Formula	System	Method	Remark	Segregation energy at the most favorable segregation site, referenced to the lowest-energy bulk Cu site (negative means segregation is favorable) [eV]
N at the (221)[1-10] Σ9 STGB of fcc Cu	areal solute density 1.3 atoms/nm²	r²SCAN	this method missed its lab check	-0.58